DFT results

Crystal; Space group; Case; Method; Remark; Result; lab value
Ba2TlPCl2; P-6m2; -2.25% uniaxial strain along [1-100], other dimensions held; MACE-MPA-0 (machine-learned potential); without LO-TO splitting; highest zone-center phonon frequency 243 cm⁻¹; -
MnFe8Ni3; Pmmm; at 10 GPa; r2SCAN; -; volume 11 Å³ per atom; -
Cd1 Cu2 Ge1 Se2 Te2; Fmm2, orthorhombic; under uniaxial strain of -0.8% in the [100] direction; r2SCAN; -; "lattice constant a 8.381 Å; lattice constant b 8.493 Å; lattice constant c 11.58 Å; density 5.844 g/cm³; mean distance to the nearest neighbour 2.497 Å; shortest distance from Te to its first shell of neighbours 2.553 Å"; -
Cu6 Fe2 S8 Sn1; P4̄m2, tetragonal; -1.5% biaxial strain parallel to (001); r2SCAN; not the ground state; "lattice constant a 7.478 Å; lattice constant c 5.389 Å; density 4.783 g/cm³; mean distance to the nearest neighbour 2.285 Å; shortest distance from Fe to its first shell of neighbours 2.306 Å; longest distance from Fe to its first shell of neighbours 2.308 Å"; "unstrained Cu6 Fe2 S8 Sn1 (mawsonite, P-4m2): density = 4.65 g/cm³ (calculated from X-ray cell); unstrained Cu6 Fe2 S8 Sn1 (mawsonite, tetragonal, P-4m2): a = 10.745 Å (larger tetragonal cell, c = 1071.1 pm)"